Computed values

SrCaN (R3m); DFT-r2SCAN; net spin moment 0.00 μB per atom
ZrIn (P4/mmm, no. 123); DFT-r2SCAN; net spin moment 0.00 μB per atom
AgPb7Al16Te32 (I422, no. 97); HSEsol; net spin moment 0.00 μB per atom
Cu2MoO5 (C2/m, no. 12); r2SCAN+U (remark: the magnetic order is undecided); net spin moment 0.12 μB per atom
NaAlW2O8 (P2/c, no. 13); r2SCAN+U; net spin moment 0.00 μB per atom
ZnIn2SeS3 (P1); r2SCAN+rVV10; net spin moment 0.00 μB per atom
perovskite InCrO3; r2SCAN+rVV10; net spin moment 0.00 μB per atom
TiNiSi-type LaPtSn (Pnma, no. 62); DFT-PBEsol; net spin moment 0.00 μB per atom
Ba3Ag4Bi4 (Immm, no. 71); DFT-r2SCAN; net spin moment 0.00 μB per atom
SrLaPt (Pnma, no. 62); r2SCAN+rVV10; net spin moment 0.00 μB per atom
Cu8Al15RhO32 (C2/m, no. 12); r2SCAN+U; net spin moment 0.00 μB per atom
Na2CdSiO4 (I-42m, no. 121); DFT-r2SCAN; net spin moment 0.00 μB per atom
Li3Ni2SbO6 (C2/m, no. 12); r2SCAN+U; net spin moment 0.00 μB per atom
SbPO4 (P21/m, no. 11); rev-vdW-DF2; net spin moment 0.00 μB per atom
KMo(PO4)2 (C2/m, no. 12); r2SCAN+U (remark: the magnetic order is undecided); net spin moment 0.08 μB per atom
BaAl4O7 (Pnma, no. 62); DFT-r2SCAN; net spin moment 0.00 μB per atom